Relaxed structures from a DFT study of Al on Si's site next to O on C's site in SiC (P63mc)

They can include metastable forms and reference structures, such as a clean host or a free molecule. Learned potentials proposed many of the starting structures, and made any amorphous part.

A periodic cell (AlC199OSi199, charge +1), relaxed in r2SCAN:
400
Lattice="15.3894 0 0 -7.6947 13.3276 0 0 0 20.1543" pbc="T T T"
Si 0 0.001 -0.001
Si 3.078 0.001 -0.001
Si 6.156 0.001 -0.001
Si 9.234 0 -0.002
Si 12.311 0 -0.002
Si -1.539 2.666 -0.001
Si 1.539 2.666 0
Si 4.616 2.666 0
Si 7.695 2.666 -0.001
Si 10.772 2.666 -0.001
Si -3.078 5.331 -0.002
Si 0 5.332 -0.001
Si 3.078 5.332 -0.001
Si 6.155 5.332 -0.001
Si 9.233 5.331 -0.002
Si -4.617 7.996 -0.001
Si -1.539 7.997 -0.001
Si 1.539 7.996 -0.002
Si 4.616 7.996 -0.002
Si 7.694 7.997 -0.001
Si -6.156 10.662 -0.002
Si -3.078 10.662 -0.002
Si 0 10.662 -0.002
Si 3.078 10.662 -0.002
Si 6.155 10.662 -0.002
C 0 0 1.89
C 3.078 0 1.891
C 6.155 0 1.89
C 9.234 0 1.888
C 12.311 0 1.888
C -1.539 2.666 1.889
C 1.539 2.665 1.891
C 4.616 2.665 1.891
C 7.695 2.666 1.889
C 10.772 2.666 1.889
C -3.078 5.331 1.889
C 0 5.332 1.889
C 3.078 5.332 1.888
C 6.156 5.332 1.889
C 9.233 5.331 1.889
C -4.617 7.996 1.89
C -1.539 7.997 1.89
C 1.539 7.997 1.889
C 4.617 7.997 1.889
C 7.694 7.997 1.89
C -6.156 10.663 1.891
C -3.078 10.663 1.891
C -0.001 10.662 1.89
C 3.078 10.662 1.889
C 6.156 10.662 1.89
Si -0.001 1.778 2.517
Si 3.078 1.776 2.52
Si 6.156 1.778 2.517
Si 9.234 1.777 2.517
Si 12.311 1.777 2.517
Si -1.539 4.443 2.518
Si 1.539 4.444 2.517
Si 4.616 4.444 2.517
Si 7.694 4.443 2.518
Si 10.772 4.442 2.517
Si -3.078 7.107 2.517
Si 0.001 7.108 2.517
Si 3.078 7.108 2.518
Si 6.155 7.108 2.517
Si 9.233 7.107 2.517
Si -4.617 9.773 2.514
Si -1.539 9.774 2.516
Si 1.539 9.773 2.517
Si 4.616 9.773 2.517
Si 7.694 9.774 2.516
Si -6.156 12.441 2.516
Si -3.078 12.441 2.516
Si 0.001 12.439 2.516
Si 3.078 12.439 2.517
Si 6.154 12.439 2.516
C -0.001 1.777 4.414
C 3.078 1.774 4.424
C 6.156 1.777 4.414
C 9.234 1.777 4.414
C 12.311 1.777 4.414
C -1.539 4.443 4.415
C 1.539 4.444 4.413
C 4.616 4.444 4.413
C 7.694 4.443 4.415
C 10.772 4.443 4.415
C -3.078 7.108 4.415
C 0 7.109 4.415
C 3.078 7.109 4.415
C 6.156 7.109 4.415
C 9.233 7.108 4.415
C -4.617 9.773 4.417
C -1.54 9.774 4.42
C 1.538 9.774 4.415
C 4.617 9.774 4.415
C 7.695 9.774 4.42
C -6.156 12.44 4.419
C -3.078 12.44 4.419
C 0.002 12.439 4.412
C 3.078 12.439 4.413
C 6.154 12.439 4.412
Si 3.078 -0.001 5.036
Si 6.162 0.002 5.031
Si 9.235 0.001 5.035
Si 12.309 0.001 5.035
Si 15.382 0.002 5.031
Si -1.54 2.666 5.037
Si 1.536 2.669 5.036
Si 4.619 2.669 5.036
Si 7.696 2.666 5.037
Si 10.772 2.665 5.036
Si 0 5.331 5.036
Si 3.078 5.332 5.037
Si 6.155 5.331 5.036
Si 9.233 5.329 5.035
Si 12.311 5.329 5.035
Si -1.538 7.994 5.034
Si 1.539 7.997 5.036
Si 4.616 7.997 5.036
Si 7.694 7.994 5.034
Si 10.772 7.991 5.031
Si -6.157 10.662 5.022
Si -3.078 10.662 5.022
Si 0.003 10.664 5.034
Si 3.078 10.663 5.035
Si 6.152 10.664 5.034
C 6.163 -0.001 6.918
C 9.235 0 6.925
C 12.309 0 6.925
C 15.382 -0.001 6.918
C -1.54 2.666 6.927
C 1.538 2.668 6.92
C 4.617 2.668 6.92
C 7.695 2.666 6.927
C 10.772 2.666 6.927
C -3.078 5.331 6.927
C -0.001 5.333 6.926
C 3.078 5.332 6.927
C 6.156 5.333 6.926
C 9.233 5.331 6.927
C -1.54 7.998 6.927
C 1.538 7.998 6.927
C 4.617 7.998 6.927
C 7.695 7.998 6.927
C 10.772 7.994 6.927
C -6.153 10.661 6.944
C -3.081 10.661 6.944
C -0.002 10.663 6.928
C 3.078 10.662 6.927
C 6.157 10.663 6.928
C -4.617 13.321 6.967
Si -4.617 11.542 7.449
Si -3.078 8.871 7.549
Si 9.233 8.871 7.549
Si -1.53 11.561 7.548
Si 7.685 11.561 7.548
Si 1.512 0.902 7.565
Si 4.643 0.902 7.565
Si 7.702 0.89 7.558
Si 10.772 0.889 7.557
Si 13.843 0.89 7.558
Si -0.002 3.557 7.558
Si 3.078 3.554 7.557
Si 6.157 3.557 7.558
Si 9.234 3.553 7.557
Si 12.311 3.553 7.557
Si -1.539 6.217 7.556
Si 1.539 6.219 7.557
Si 4.616 6.219 7.557
Si 7.694 6.217 7.556
Si 10.772 6.212 7.556
Si 0.002 8.885 7.556
Si 3.078 8.886 7.557
Si 6.153 8.885 7.556
Si 1.541 11.554 7.555
Si 4.614 11.554 7.555
C 1.464 0.915 9.42
C 4.691 0.915 9.42
C -3.09 8.89 9.449
C 9.245 8.89 9.449
O -4.617 11.447 9.414
C -1.564 11.56 9.447
C 7.719 11.56 9.447
C 7.712 0.887 9.454
C 10.772 0.889 9.453
C 13.833 0.887 9.454
C -0.008 3.567 9.453
C 3.078 3.55 9.451
C 6.164 3.567 9.453
C 9.235 3.556 9.453
C 12.309 3.556 9.453
C -1.545 6.225 9.452
C 1.538 6.221 9.453
C 4.617 6.221 9.453
C 7.7 6.225 9.452
C 10.772 6.221 9.453
C -0.002 8.887 9.453
C 3.078 8.887 9.453
C 6.158 8.887 9.453
C 1.535 11.553 9.452
C 4.62 11.553 9.452
Si -0.011 0.025 10.079
Si 6.166 0.025 10.079
Si 9.24 0.004 10.08
Si 12.305 0.004 10.08
Al 3.078 0.083 10.092
Si -1.542 2.668 10.077
Si 1.527 2.667 10.071
Si 4.628 2.667 10.071
Si 7.697 2.668 10.077
Si 10.772 2.666 10.078
Si -0.001 5.335 10.078
Si 3.078 5.327 10.076
Si 6.156 5.335 10.078
Si 9.233 5.328 10.079
Si 12.311 5.328 10.079
Si -1.528 7.989 10.081
Si 1.542 7.995 10.078
Si 4.613 7.995 10.078
Si 7.683 7.989 10.081
Si 10.772 7.981 10.088
Si -2.998 10.606 10.103
Si 9.153 10.606 10.103
Si 0.006 10.66 10.08
Si 3.078 10.661 10.078
Si 6.149 10.66 10.08
C -6.139 10.673 11.948
C -3.095 10.673 11.948
C -0.001 0.001 11.967
C 6.157 0.001 11.967
C 9.235 0 11.967
C 12.31 0 11.967
C -1.54 2.666 11.966
C 1.539 2.663 11.964
C 4.616 2.663 11.964
C 7.695 2.666 11.966
C 10.772 2.666 11.966
C -3.078 5.331 11.966
C -0.001 5.332 11.966
C 3.078 5.331 11.965
C 6.156 5.332 11.966
C 9.233 5.331 11.966
C -4.617 7.995 11.967
C -1.541 7.998 11.965
C 1.538 7.998 11.965
C 4.617 7.998 11.965
C 7.696 7.998 11.965
C -0.003 10.665 11.964
C 3.078 10.663 11.965
C 6.158 10.665 11.964
C -4.617 13.311 12.035
Si 0 1.78 12.599
Si 3.078 1.771 12.605
Si 6.155 1.78 12.599
Si 9.234 1.778 12.599
Si 12.311 1.778 12.599
Si -1.538 4.441 12.598
Si 1.54 4.44 12.596
Si 4.616 4.44 12.596
Si 7.693 4.441 12.598
Si 10.772 4.441 12.599
Si -3.076 7.102 12.601
Si 0.003 7.106 12.6
Si 3.078 7.106 12.597
Si 6.152 7.106 12.6
Si 9.232 7.102 12.601
Si -4.617 9.764 12.602
Si -1.532 9.771 12.597
Si 1.541 9.773 12.598
Si 4.615 9.773 12.598
Si 7.687 9.771 12.597
Si 0.001 12.445 12.6
Si 3.078 12.441 12.6
Si 6.154 12.445 12.6
Si -6.153 12.456 12.612
Si -3.081 12.456 12.612
C 0 1.777 14.494
C 3.078 1.781 14.501
C 6.155 1.777 14.494
C 9.233 1.777 14.493
C 12.311 1.777 14.493
C -1.539 4.443 14.492
C 1.538 4.443 14.492
C 4.617 4.443 14.492
C 7.695 4.443 14.492
C 10.772 4.443 14.493
C -3.079 7.108 14.492
C -0.001 7.109 14.492
C 3.078 7.109 14.492
C 6.156 7.109 14.492
C 9.234 7.108 14.492
C -4.617 9.776 14.489
C -1.543 9.776 14.487
C 1.538 9.774 14.491
C 4.617 9.774 14.491
C 7.699 9.776 14.487
C -6.164 12.434 14.502
C -3.07 12.434 14.502
C 0.001 12.44 14.493
C 3.078 12.439 14.494
C 6.154 12.44 14.493
Si 3.078 0 15.116
Si 6.159 0.001 15.122
Si 9.234 0.001 15.118
Si 12.31 0.001 15.118
Si 15.386 0.001 15.122
Si -1.539 2.665 15.117
Si 1.539 2.667 15.119
Si 4.616 2.667 15.119
Si 7.694 2.665 15.117
Si 10.772 2.665 15.117
Si -3.078 5.329 15.117
Si 0 5.33 15.116
Si 3.078 5.331 15.116
Si 6.155 5.33 15.116
Si 9.233 5.329 15.117
Si -4.617 7.995 15.118
Si -1.54 7.996 15.116
Si 1.539 7.997 15.116
Si 4.616 7.997 15.116
Si 7.695 7.996 15.116
Si -6.157 10.664 15.122
Si -3.077 10.664 15.122
Si 0.001 10.665 15.115
Si 3.078 10.663 15.117
Si 6.155 10.665 15.115
C -0.001 0.001 17.008
C 3.078 0 17.006
C 6.157 0.001 17.008
C 9.233 0 17.006
C 12.311 0 17.006
C -1.539 2.666 17.006
C 1.538 2.666 17.007
C 4.617 2.666 17.007
C 7.695 2.666 17.006
C 10.772 2.666 17.005
C -3.078 5.332 17.005
C 0 5.331 17.005
C 3.078 5.331 17.005
C 6.156 5.331 17.005
C 9.233 5.332 17.005
C -4.617 7.997 17.004
C -1.54 7.998 17.003
C 1.539 7.997 17.004
C 4.617 7.997 17.004
C 7.695 7.998 17.003
C -6.156 10.66 17.007
C -3.079 10.66 17.007
C -0.001 10.662 17.003
C 3.078 10.662 17.004
C 6.157 10.662 17.003
Si 1.539 0.889 17.637
Si 4.617 0.889 17.637
Si 7.695 0.89 17.637
Si 10.772 0.889 17.636
Si 13.85 0.89 17.637
Si 0 3.554 17.637
Si 3.078 3.554 17.636
Si 6.156 3.554 17.637
Si 9.233 3.554 17.636
Si 12.311 3.554 17.636
Si -1.539 6.22 17.635
Si 1.539 6.22 17.635
Si 4.616 6.22 17.635
Si 7.694 6.22 17.635
Si 10.772 6.219 17.635
Si -3.078 8.885 17.637
Si 0 8.885 17.635
Si 3.078 8.885 17.635
Si 6.155 8.885 17.635
Si 9.233 8.885 17.637
Si -4.617 11.551 17.637
Si -1.539 11.551 17.636
Si 1.539 11.551 17.635
Si 4.617 11.551 17.635
Si 7.694 11.551 17.636
C 1.539 0.889 19.533
C 4.616 0.889 19.533
C 7.695 0.889 19.532
C 10.772 0.889 19.531
C 13.85 0.889 19.532
C 0 3.554 19.532
C 3.078 3.554 19.532
C 6.155 3.554 19.532
C 9.233 3.555 19.531
C 12.311 3.555 19.531
C -1.539 6.22 19.531
C 1.539 6.22 19.531
C 4.617 6.22 19.531
C 7.694 6.22 19.531
C 10.772 6.22 19.531
C -3.078 8.885 19.532
C 0 8.885 19.53
C 3.078 8.885 19.53
C 6.156 8.885 19.53
C 9.233 8.885 19.532
C -4.617 11.551 19.533
C -1.539 11.55 19.532
C 1.538 11.55 19.531
C 4.617 11.55 19.531
C 7.695 11.55 19.532

A periodic cell (AlC199OSi199, net moment 1 μB), relaxed in r2SCAN:
400
Lattice="15.3894 0 0 -7.6947 13.3276 0 0 0 20.1543" pbc="T T T"
Si 3.077 0.001 -0.001
Si 6.155 0.001 0.001
Si 9.233 0.001 0
Si -1.54 2.667 -0.001
Si 1.538 2.666 -0.002
Si 4.616 2.666 -0.001
Si 7.694 2.666 -0.001
Si 10.772 2.667 -0.001
Si -3.079 5.332 0
Si -0.001 5.331 0
Si -4.618 7.997 0
Si -1.54 7.997 0.002
Si 1.539 7.996 0
Si -3.079 10.663 0.001
Si -0.001 10.662 0.002
Si 3.077 10.662 -0.001
C 3.075 0.001 1.889
C 6.152 0 1.891
C 9.231 0.001 1.889
C 12.308 0.001 1.887
C 15.385 0.002 1.887
C 1.536 2.667 1.888
C 4.614 2.666 1.889
C 7.692 2.667 1.889
C 10.77 2.667 1.888
C 13.847 2.668 1.888
C -0.003 5.333 1.889
C 3.076 5.332 1.887
C 6.154 5.332 1.887
C 9.231 5.332 1.888
C 12.309 5.333 1.89
C -1.542 8 1.894
C 1.536 7.997 1.889
C 4.614 7.997 1.886
C 7.692 7.996 1.886
C 10.77 7.998 1.89
C -3.082 10.664 1.892
C -0.005 10.662 1.893
C 3.074 10.663 1.888
C 6.151 10.663 1.884
C 9.23 10.663 1.889
Si -0.004 1.779 2.517
Si 3.074 1.779 2.518
Si 6.153 1.778 2.519
Si 9.231 1.778 2.519
Si 12.308 1.778 2.518
Si -1.542 4.444 2.519
Si 1.536 4.445 2.517
Si 4.614 4.444 2.517
Si 7.692 4.443 2.518
Si 10.77 4.444 2.519
Si -3.081 7.109 2.52
Si -0.003 7.11 2.52
Si 3.075 7.109 2.518
Si 6.152 7.108 2.516
Si 9.23 7.109 2.517
Si -4.62 9.775 2.519
Si -1.546 9.777 2.526
Si 1.535 9.774 2.52
Si 4.612 9.773 2.516
Si 7.688 9.773 2.512
Si -6.16 12.442 2.515
Si -3.082 12.441 2.521
Si -0.002 12.44 2.519
Si 3.074 12.44 2.518
Si 6.151 12.44 2.514
C -0.006 1.78 4.411
C 3.072 1.78 4.415
C 6.152 1.778 4.414
C 9.23 1.778 4.415
C 12.307 1.779 4.414
C -1.543 4.446 4.415
C 1.534 4.448 4.411
C 4.613 4.445 4.411
C 7.692 4.444 4.414
C 10.769 4.445 4.415
C -3.082 7.111 4.416
C -0.006 7.113 4.416
C 3.073 7.109 4.413
C 6.151 7.108 4.412
C 9.229 7.11 4.414
C -4.625 9.777 4.418
C -1.552 9.781 4.43
C 1.532 9.774 4.415
C 4.608 9.773 4.411
C 7.682 9.772 4.406
C -6.163 12.442 4.412
C -3.086 12.443 4.422
C -0.003 12.44 4.413
C 3.073 12.439 4.413
C 6.147 12.44 4.408
Si 3.069 0.007 5.037
Si 6.156 0.001 5.037
Si 9.23 0.001 5.038
Si 12.305 0.002 5.035
Si 15.378 0.004 5.031
Si 1.532 2.672 5.034
Si 4.613 2.669 5.036
Si 7.691 2.666 5.038
Si 10.769 2.667 5.038
Si 13.846 2.668 5.038
Si -0.004 5.335 5.037
Si 3.074 5.332 5.037
Si 6.152 5.331 5.036
Si 9.23 5.332 5.037
Si 12.308 5.333 5.039
Si -1.544 8 5.042
Si 1.535 7.998 5.038
Si 4.611 7.997 5.035
Si 7.687 7.996 5.032
Si 10.769 7.997 5.036
Si -3.094 10.671 5.05
Si -0.005 10.665 5.041
Si 3.071 10.663 5.036
Si 6.143 10.663 5.03
Si 9.216 10.662 5.017
C 3.062 0.009 6.94
C 9.23 0 6.927
C 12.302 0.002 6.924
C 15.372 0.003 6.914
C 1.53 2.676 6.916
C 4.613 2.668 6.919
C 7.692 2.666 6.927
C 10.768 2.668 6.927
C 13.844 2.67 6.926
C -3.081 5.336 6.928
C -0.005 5.338 6.925
C 3.075 5.332 6.925
C 6.153 5.332 6.925
C 9.231 5.334 6.926
C -4.62 8 6.928
C -1.546 8.005 6.932
C 1.535 7.998 6.927
C 4.612 7.996 6.925
C 7.688 7.998 6.922
C -0.009 10.663 6.93
C 3.069 10.661 6.924
C 6.139 10.662 6.919
C 9.202 10.659 6.908
C -1.537 13.325 6.92
C -3.115 10.681 6.977
Si 9.226 8.881 7.541
Si -4.687 11.566 7.487
Si 7.663 11.56 7.543
Si 1.505 0.909 7.564
Si 4.63 0.895 7.561
Si 7.695 0.89 7.561
Si 10.767 0.891 7.558
Si 13.837 0.894 7.557
Si -0.006 3.562 7.559
Si 3.073 3.552 7.556
Si 6.152 3.554 7.558
Si 9.23 3.556 7.558
Si 12.307 3.558 7.559
Si -1.541 6.224 7.562
Si 1.537 6.22 7.558
Si 4.613 6.219 7.557
Si 7.691 6.22 7.555
Si 10.769 6.221 7.559
Si -3.084 8.886 7.568
Si -0.001 8.887 7.561
Si 3.074 8.885 7.557
Si 6.147 8.886 7.553
Si -1.54 11.56 7.566
Si 1.536 11.552 7.561
Si 4.604 11.553 7.555
O -4.98 11.631 9.237
C 1.448 0.934 9.418
C 4.682 0.896 9.416
C 3.077 3.546 9.45
C 6.154 8.888 9.45
C 9.246 8.91 9.437
C 7.655 11.562 9.441
C 7.713 0.89 9.456
C 10.769 0.894 9.453
C 13.821 0.895 9.451
C -0.011 3.571 9.453
C 6.16 3.562 9.452
C 9.234 3.561 9.453
C 12.305 3.562 9.453
C -1.535 6.217 9.456
C 1.542 6.217 9.454
C 4.618 6.218 9.452
C 7.699 6.23 9.45
C 10.772 6.23 9.454
C -3.063 8.86 9.459
C 0.01 8.882 9.457
C 3.082 8.884 9.453
C -1.481 11.563 9.455
C 1.557 11.552 9.456
C 4.608 11.554 9.45
Si 9.147 10.66 10.046
Al 3.052 0.031 10.057
Si 6.168 0.015 10.076
Si 9.24 0.002 10.079
Si 12.3 0.005 10.076
Si 15.368 0.027 10.068
Si 4.622 2.648 10.066
Si 1.522 2.664 10.067
Si 7.697 2.668 10.075
Si 10.77 2.67 10.076
Si 13.845 2.673 10.074
Si -3.077 5.336 10.078
Si 0.001 5.332 10.078
Si 3.08 5.322 10.074
Si 6.158 5.333 10.075
Si 9.235 5.336 10.076
Si -4.613 8.003 10.082
Si -1.519 7.985 10.089
Si 1.547 7.991 10.079
Si 4.617 7.993 10.075
Si 7.693 8.003 10.072
Si 0.032 10.656 10.088
Si 3.083 10.661 10.078
Si 6.133 10.665 10.075
Si -2.844 10.552 10.195
C -6.129 10.681 11.919
C -0.001 0.001 11.962
C 9.238 -0.001 11.969
C 12.311 0 11.966
C -1.539 2.667 11.965
C 1.542 2.659 11.963
C 4.62 2.657 11.961
C 7.697 2.665 11.966
C 10.773 2.667 11.966
C -3.076 5.333 11.967
C 0.006 5.328 11.968
C 3.082 5.326 11.964
C 6.16 5.331 11.964
C 9.237 5.334 11.965
C -4.611 8.002 11.966
C -1.527 7.989 11.976
C 1.547 7.993 11.969
C 4.622 7.995 11.964
C 7.702 8.001 11.959
C -3.044 10.65 12.031
C 0.017 10.659 11.977
C 3.086 10.66 11.968
C 6.159 10.664 11.962
C -4.611 13.301 12.02
C -1.534 13.323 11.968
Si 0.003 1.777 12.594
Si 3.081 1.757 12.591
Si 6.158 1.773 12.595
Si 9.236 1.777 12.596
Si 12.313 1.778 12.595
Si -1.535 4.442 12.596
Si 1.544 4.433 12.595
Si 4.62 4.434 12.591
Si 7.697 4.442 12.595
Si 10.775 4.443 12.596
Si -3.07 7.107 12.601
Si 0.01 7.1 12.603
Si 3.084 7.102 12.596
Si 6.16 7.108 12.594
Si 9.239 7.109 12.595
Si -4.605 9.777 12.595
Si -1.508 9.76 12.625
Si 1.552 9.77 12.603
Si 4.623 9.772 12.597
Si 7.704 9.78 12.578
Si -3.077 12.444 12.613
Si 0.006 12.438 12.601
Si 3.081 12.438 12.599
Si 6.158 12.444 12.594
Si -6.146 12.452 12.6
C 0.002 1.776 14.492
C 3.081 1.777 14.494
C 6.159 1.774 14.493
C 9.236 1.776 14.493
C 12.313 1.777 14.492
C -1.536 4.442 14.493
C 1.543 4.439 14.492
C 4.621 4.44 14.489
C 7.698 4.442 14.491
C 10.776 4.443 14.492
C -3.073 7.109 14.495
C 0.008 7.103 14.497
C 3.084 7.105 14.492
C 6.162 7.108 14.489
C 9.239 7.109 14.489
C -4.614 9.776 14.49
C -1.52 9.764 14.515
C 1.548 9.77 14.498
C 4.623 9.772 14.492
C 7.705 9.777 14.477
C -6.16 12.433 14.497
C -3.065 12.434 14.508
C 0.005 12.436 14.498
C 3.081 12.438 14.494
C 6.157 12.44 14.49
Si 9.237 -0.001 15.117
Si 12.314 0 15.114
Si -1.536 2.664 15.114
Si 1.543 2.662 15.114
Si 4.619 2.663 15.114
Si 7.697 2.664 15.115
Si 10.775 2.665 15.115
Si -3.075 5.331 15.116
Si 0.005 5.327 15.116
Si 3.082 5.327 15.113
Si 6.159 5.329 15.112
Si 9.237 5.331 15.114
Si -4.613 7.998 15.115
Si -1.53 7.991 15.125
Si 1.546 7.993 15.118
Si 4.621 7.995 15.114
Si 7.7 7.998 15.109
Si -6.152 10.664 15.117
Si -3.067 10.66 15.119
Si 0.011 10.66 15.126
Si 3.084 10.661 15.117
Si 6.162 10.663 15.109
Si -7.694 13.326 15.116
Si -4.613 13.325 15.112
Si -1.533 13.326 15.122
C 0 0 17.006
C 6.16 0 17.01
C 9.236 0 17.007
C 12.313 0 17.004
C -1.538 2.665 17.005
C 1.54 2.664 17.005
C 4.619 2.665 17.005
C 7.697 2.665 17.005
C 10.774 2.666 17.004
C -3.076 5.331 17.006
C 0.002 5.329 17.006
C 3.08 5.33 17.004
C 6.157 5.331 17.002
C 9.235 5.332 17.003
C -4.615 7.997 17.005
C -1.536 7.993 17.012
C 1.542 7.995 17.007
C 4.619 7.996 17.003
C 7.697 7.998 17
C -6.153 10.661 17.006
C -3.075 10.659 17.009
C 0.005 10.662 17.013
C 3.081 10.662 17.006
C 6.16 10.662 17
C -4.616 13.326 17.005
Si 1.54 0.888 17.634
Si 4.618 0.888 17.635
Si 7.697 0.889 17.637
Si 10.774 0.889 17.635
Si 13.851 0.889 17.635
Si 0.002 3.553 17.635
Si 3.079 3.552 17.634
Si 6.157 3.553 17.634
Si 9.235 3.554 17.634
Si 12.313 3.554 17.635
Si -1.537 6.217 17.639
Si 1.541 6.218 17.635
Si 4.618 6.219 17.633
Si 7.696 6.22 17.631
Si 10.774 6.22 17.634
Si -3.076 8.884 17.638
Si 0.003 8.884 17.639
Si 3.08 8.885 17.635
Si 6.158 8.885 17.631
Si 9.235 8.885 17.634
Si -4.614 11.55 17.635
Si -1.536 11.55 17.638
Si 1.542 11.551 17.639
Si 4.62 11.551 17.633
Si 7.697 11.551 17.634
C 1.538 0.889 19.531
C 4.616 0.889 19.532
C 7.694 0.889 19.533
C 10.772 0.89 19.53
C 13.849 0.89 19.53
C -0.001 3.554 19.531
C 3.077 3.554 19.53
C 6.155 3.554 19.53
C 9.233 3.555 19.53
C 12.311 3.555 19.531
C -1.539 6.22 19.534
C 1.539 6.219 19.531
C 4.617 6.22 19.529
C 7.694 6.22 19.528
C 10.772 6.22 19.531
C -3.078 8.885 19.534
C 0 8.885 19.534
C 3.078 8.885 19.531
C 6.155 8.885 19.528
C 9.233 8.885 19.53
C -4.617 11.551 19.532
C -1.54 11.551 19.534
C 1.539 11.551 19.534
C 4.617 11.551 19.529
C 7.694 11.551 19.53
Si 6.154 10.662 20.15
Si -0.001 0.001 20.151
Si 12.31 0.001 20.152
Si 3.077 5.331 20.152
Si 6.155 5.331 20.151
Si 9.233 5.332 20.152
Si 4.616 7.996 20.151
Si 7.694 7.996 20.151
Si -6.157 10.662 20.152
